Cu segregated at the Σ7 (321)[-111] symmetric tilt grain boundary in fcc Ir, lowest-energy site, one solute atom per 0.83 nm²; r2SCAN meta-GGA; shortest Cu-Ir distance from the solute: 2.71 Å; q_Bader of the Cu solute: 0.39 e; V_Voronoi of the Cu solute: 14.4 Å3